{"compound": "polar orthorhombic (Pca21) HfO2 with La on 12.5% of the cation sites and compensating vacancies on 3.12% of the O sites, with the dopants filling adjacent cation planes in turn, normal to the polar phase's b axis", "system": "stress-free, Hf28La4O62 cell, single domain, axis 1 the long one and 3 along the polarization as counted from fluorite", "method": "r²SCAN+rVV10", "clamped-ion piezoelectric constant e33 [C/m²]": 0.49, "internal-strain part of the piezoelectric constant e33 [C/m²]": -2.02, "clamped-ion elastic constant C33 [GPa]": 419}
{"compound": "Sc-doped polar orthorhombic Hf0.25Zr0.75O2 (Pca2₁) with Sc on 12.5% of cation sites and charge-compensating vacancies on 3.12% of O sites", "system": "stress-free, one quasi-random Zr21Hf7Sc4O62 cell, single domain, axis 1 the long one and 3 along the polarization as counted from fluorite", "method": "r²SCAN+rVV10", "remark": "functionals disagree widely", "clamped-ion piezoelectric constant e33 [C/m²]": 0.51, "internal-strain part of the piezoelectric constant e33 [C/m²]": -0.64}